MACE-MPA-0+D3(BJ) (machine-learned potential) predicts that a 2D sheet of monoclinic Mo2S2SeTe in Cm (1 layer thick) has an energy of cleavage of 0.53 J/m².
rVV10 gives a 2D sheet of hexagonal NbS2 in P-6m2 (N = 4 layers) (remark: doubtful) an energy of cleavage of 0.47 J/m².
r2SCAN+D3(BJ) predicts that a sheet of TiSTe in P2/m (4 layers) has an energy of cleavage of 0.44 J/m².
rev-vdW-DF2 gives a 2D sheet of rhombohedral CaTlSCl in R3m (N = 2 layers) an energy of cleavage of 0.46 J/m².